{"compound": "Sm3Tl5", "space_group": "#63", "method": "r²SCAN", "energy of formation [eV per atom]": -0.47}
{"compound": "SrFeNiP2", "space_group": "#119", "method": "r2SCAN with spin–orbit coupling", "orbital moments (spins along c, Fe) [μB]": 0.018, "orbital moments (spins along [1 −1 0], Fe) [μB]": 0.040}
{"compound": "Sc5FeZn4", "space_group": "#123", "method": "r2SCAN with spin–orbit coupling", "orbital moments (spins along c, Fe) [μB]": 0.055, "orbital moments (spins along a, Fe) [μB]": 0.062}
{"compound": "Ag4AuZn5", "space_group": "#123", "method": "r²SCAN", "field gradient Vzz (Au) [×10²¹ V/m²]": -2.34, "field gradient's asymmetry (Au)": 0.00, "quadrupole coupling size (Au) [MHz]": 30.9, "highest NQR line (Au) [MHz]": 15.5}
{"compound": "V5Sn", "space_group": "#65", "method": "r²SCAN", "Curie Weiss temperature [K]": 126}
{"compound": "Ge", "system": "aluminum–indium defect pair (AlGe–InGe)", "method": "HSE", "net spin moment (charge 0) [μB]": 0, "net spin moment (charge -1) [μB]": 1, "net spin moment (charge -2) [μB]": 0}
{"compound": "KLiCuF6", "space_group": "#12", "method": "r²SCAN", "field gradient's asymmetry (Cu)": 0.05}
{"compound": "BaSrTi2O6", "space_group": "Fm-3m", "system": "on the r2SCAN structure", "experiment": "Ba0.5Sr0.5TiO3 (alloy, Pm-3m): optical gap 3.96 eV (film)", "method": "evGW0", "calculated band gap [eV]": 3.66}